First-principles data

crystal & symmetry & theory & calculated band gap [eV] \\
\hline
CaPt6B2 & P6/mmm, No. 191 & mBEEF & 0.00 \\